DFT results

Ba2 Bi2 O2 S2 Te1 (C2/m) by SevenNet-0 (machine-learned potential) (remark: doubtful: the cell and its end members may not have kept one structure) => mixing enthalpy with respect to C2/m Ba2Bi2O2S3 and C2/m Ba2Bi2O2Te3 35.25 meV/atom